DFT results

I loss from SiCl3I* to give SiCl3* and I* on Si-terminated C49-TiSi2(021) (a axis shortest, b axis longest)
functional: rev-vdW-DF2
remark: this method missed its lab check
forward barrier Ea,fwd, referenced to the adsorbed reactant: 0.09 eV
apparent activation energy relative to the gas-phase reactant: -0.34 eV

reaction cyclo[C(CH3)(O)CHCHCHCHCH]* → PhMe* + O* on Mo(110)
functional: rev-vdW-DF2
remark: this method missed its lab check
forward barrier Ea,fwd, referenced to the adsorbed reactant: 0.12 eV

SiH3CH3(ads) → CH3(ads) + SiH3(ads) on Si-terminated t-WSi2(112)
functional: r²SCAN+rVV10//rev-vdW-DF2
remark: the same calculation in rev-vdW-DF2 missed its lab check
forward barrier Ea,fwd, referenced to the adsorbed reactant: 1.19 eV
apparent activation energy relative to the gas-phase reactant: 0.87 eV

CH3O(ads) → CH3(ads) + O(ads) on the Ir(211) surface
functional: optB88-vdW//rev-vdW-DF2
remark: the same calculation in rev-vdW-DF2 missed its lab check
forward barrier Ea,fwd, referenced to the adsorbed reactant: 1.47 eV

splitting of chemisorbed CHNH2 into adsorbed CHNH and a hydrogen adatom on Si-terminated CoSi2(111)
functional: optB88-vdW//rev-vdW-DF2
remark: the same calculation in rev-vdW-DF2 missed its lab check
forward barrier Ea,fwd, referenced to the adsorbed reactant: 0.95 eV

cyclo[C(CH(CH2)(CH3))CHCC(CH3)(O)CHCH]* → cyclo[C(CH(CH2)2)CHCC(CH3)(O)CHCH]* + H* on Ru(10-15)
functional: optB88-vdW//rev-vdW-DF2
remark: the same calculation in rev-vdW-DF2 missed its lab check
forward barrier Ea,fwd, referenced to the adsorbed reactant: 0.91 eV

CH3O* ⟶ CH3* + O* at the Si-terminated (011) facet of PtSi (lattice constants b < a < c)
functional: rev-vdW-DF2
remark: this method missed its lab check
forward barrier Ea,fwd, referenced to the adsorbed reactant: 2.16 eV

CFO(ads) → CF(ads) + O(ads) on the Rh(211) surface
functional: optB88-vdW//rev-vdW-DF2
remark: the same calculation in rev-vdW-DF2 missed its lab check
forward barrier Ea,fwd, referenced to the adsorbed reactant: 1.28 eV

CCCC* dissociation into CCC* and C* on the Al/Ni-terminated NiAl(110) surface
functional: optB88-vdW//rev-vdW-DF2
remark: the same calculation in rev-vdW-DF2 missed its lab check
forward barrier Ea,fwd, referenced to the adsorbed reactant: 1.59 eV

the reaction CO* → C* + O* on N-terminated ε-TaN(10-11)
functional: rev-vdW-DF2
remark: this method missed its lab check
forward barrier Ea,fwd, referenced to the adsorbed reactant: 0.71 eV
apparent activation energy relative to the gas-phase reactant: -1.25 eV

scission of surface-bound CHCHCC into surface-bound C2H2 and C2 on the Al/Rh termination of RhAl(110)
functional: rev-vdW-DF2
remark: this method missed its lab check
forward barrier Ea,fwd, referenced to the adsorbed reactant: 1.47 eV

loss of one H atom from adsorbed CH2NH2 to the Al/Co-terminated CoAl(110) surface, leaving CH2NH* and H*
functional: rev-vdW-DF2
remark: this method missed its lab check
forward barrier Ea,fwd, referenced to the adsorbed reactant: 0.80 eV

the reaction Hf(N(CH3)2)2* → Hf(N(CH3)2)* + N(CH3)2* on Hf/N-terminated HfN(100)
functional: r²SCAN+rVV10//rev-vdW-DF2
remark: the same calculation in rev-vdW-DF2 missed its lab check; the program warned about an electronic state
forward barrier Ea,fwd, referenced to the adsorbed reactant: 1.59 eV

the reaction CH3C* → CH2C* + H* on Cu(111)
functional: optB88-vdW//rev-vdW-DF2
remark: the same calculation in rev-vdW-DF2 missed its lab check
forward barrier Ea,fwd, referenced to the adsorbed reactant: 1.23 eV

SiCl2I* dissociation to SiClI* and Cl* on Mo/Si-terminated t-MoSi2(110)
functional: RPBE//rev-vdW-DF2
forward barrier Ea,fwd, referenced to the adsorbed reactant: 0.09 eV

loss of one Cl atom from adsorbed SiHCl2 to the Ni/Si-terminated NiSi(111) surface, leaving SiHCl* and Cl*
functional: optB88-vdW//rev-vdW-DF2
remark: the same calculation in rev-vdW-DF2 missed its lab check
forward barrier Ea,fwd, referenced to the adsorbed reactant: 0.35 eV